First-principles data

Within r²SCAN, Ni3IrO6 (space group R3) is found to have a mean atomic volume of 9.7 Å³ per atom.

The (001) face of Hg2AsBr (space group I-42d, tetragonal) was studied in r2SCAN+rVV10, where its surface energy equals 0.20 J/m^2.